{"compound": "Chevrel-phase Mo6Se8Sn", "method": "DFT (r2SCAN)", "R(450 nm) [%]": 44, "R(550 nm) [%]": 41, "R(633 nm) [%]": 43, "R(650 nm) [%]": 42}
{"compound": "CrRh4", "space_group": "I4/m", "method": "DFT (r2SCAN)", "R(450 nm) [%]": 72, "R(550 nm) [%]": 74, "R(633 nm) [%]": 76, "R(650 nm) [%]": 76}
{"compound": "trigonal C3N3Sb2Ti8", "space_group": "No. 164", "method": "DFT (r2SCAN)", "R(450 nm) [%]": 45, "R(550 nm) [%]": 54, "R(633 nm) [%]": 62, "R(650 nm) [%]": 62}
{"compound": "tetragonal Ba2GaPd3Sn4", "space_group": "No. 115", "method": "DFT (r2SCAN)", "R(450 nm) [%]": 40, "R(550 nm) [%]": 57, "R(633 nm) [%]": 66, "R(650 nm) [%]": 67}
{"compound": "rhombohedral BEuN2", "space_group": "No. 167", "method": "DFT (r2SCAN)", "R(450 nm) [%]": 9, "R(550 nm) [%]": 14, "R(633 nm) [%]": 13, "R(650 nm) [%]": 15}
{"compound": "monoclinic HfNa2SnTe4", "space_group": "No. 10", "method": "r2SCAN+rVV10", "R(450 nm) [%]": 33, "R(550 nm) [%]": 31, "R(633 nm) [%]": 37, "R(650 nm) [%]": 39}
{"compound": "tetragonal Ca2P2Rh5Zn", "space_group": "No. 127", "method": "DFT (r2SCAN)", "R(450 nm) [%]": 46, "R(550 nm) [%]": 53, "R(633 nm) [%]": 54, "R(650 nm) [%]": 53}
{"compound": "Ti3ZnC", "space_group": "Cmcm", "method": "DFT (r2SCAN)", "R(450 nm) [%]": 43, "R(550 nm) [%]": 44, "R(633 nm) [%]": 49, "R(650 nm) [%]": 50}
{"compound": "Co2NiCuN", "space_group": "P4/mmm", "method": "DFT (r2SCAN)", "R(450 nm) [%]": 39, "R(550 nm) [%]": 46, "R(633 nm) [%]": 51, "R(650 nm) [%]": 52}
{"compound": "hexagonal CaNb6Sn6", "space_group": "No. 191", "method": "DFT (r2SCAN)", "R(450 nm) [%]": 45, "R(550 nm) [%]": 46, "R(633 nm) [%]": 51, "R(650 nm) [%]": 52}
{"compound": "tetragonal AgAl2Ga", "space_group": "No. 123", "method": "DFT (r2SCAN)", "R(450 nm) [%]": 86, "R(550 nm) [%]": 83, "R(633 nm) [%]": 84, "R(650 nm) [%]": 84}
{"compound": "Zr2AgIn5", "space_group": "Pbam", "method": "DFT (r2SCAN)", "R(450 nm) [%]": 57, "R(550 nm) [%]": 59, "R(633 nm) [%]": 56, "R(650 nm) [%]": 55}
{"compound": "tetragonal Ag6ScSi2", "space_group": "No. 123", "method": "DFT (r2SCAN)", "R(450 nm) [%]": 55, "R(550 nm) [%]": 52, "R(633 nm) [%]": 56, "R(650 nm) [%]": 58}
{"compound": "rhombohedral S4Sn3", "space_group": "No. 166", "method": "r2SCAN+rVV10", "R(450 nm) [%]": 41, "R(550 nm) [%]": 32, "R(633 nm) [%]": 23, "R(650 nm) [%]": 21}
{"compound": "tetragonal Au2PtZn", "space_group": "No. 99", "method": "DFT (r2SCAN)", "R(450 nm) [%]": 52, "R(550 nm) [%]": 62, "R(633 nm) [%]": 71, "R(650 nm) [%]": 73}
{"compound": "orthorhombic Au10BaIn2", "space_group": "No. 69", "method": "DFT (r2SCAN)", "R(450 nm) [%]": 59, "R(550 nm) [%]": 72, "R(633 nm) [%]": 73, "R(650 nm) [%]": 73}
{"compound": "rhombohedral Al3La2Li", "space_group": "No. 166", "method": "DFT (r2SCAN)", "R(450 nm) [%]": 63, "R(550 nm) [%]": 65, "R(633 nm) [%]": 62, "R(650 nm) [%]": 61}
{"compound": "tetragonal MgRh2Zr", "space_group": "No. 123", "method": "DFT (r2SCAN)", "R(450 nm) [%]": 50, "R(550 nm) [%]": 51, "R(633 nm) [%]": 53, "R(650 nm) [%]": 55}
{"compound": "tetragonal Pd3RhSb4Sr2", "space_group": "No. 115", "method": "DFT (r2SCAN)", "R(450 nm) [%]": 31, "R(550 nm) [%]": 47, "R(633 nm) [%]": 56, "R(650 nm) [%]": 57}
{"compound": "tetragonal Ni3Zn", "space_group": "No. 139", "method": "DFT (r2SCAN)", "R(450 nm) [%]": 61, "R(550 nm) [%]": 69, "R(633 nm) [%]": 70, "R(650 nm) [%]": 70}
{"compound": "tetragonal Au2PdY3", "space_group": "No. 123", "method": "DFT (r2SCAN)", "R(450 nm) [%]": 24, "R(550 nm) [%]": 37, "R(633 nm) [%]": 59, "R(650 nm) [%]": 64}
{"compound": "hexagonal Bi2Ti7", "space_group": "No. 189", "method": "DFT (r2SCAN)", "R(450 nm) [%]": 50, "R(550 nm) [%]": 53, "R(633 nm) [%]": 56, "R(650 nm) [%]": 56}
{"compound": "monoclinic In4Ni3", "space_group": "No. 12", "method": "DFT (r2SCAN)", "R(450 nm) [%]": 50, "R(550 nm) [%]": 48, "R(633 nm) [%]": 57, "R(650 nm) [%]": 57}
{"compound": "CaPdSn", "space_group": "Pnma", "method": "DFT (r2SCAN)", "R(450 nm) [%]": 49, "R(550 nm) [%]": 41, "R(633 nm) [%]": 53, "R(650 nm) [%]": 56}